DFT results

CaGe2(11-20) slab [P-3m1], d_slab = 6.1 Å by rev-vdW-DF2 (remark: doubtful: it includes the strain energy of another functional's geometry) -> E_surf 0.85 J/m2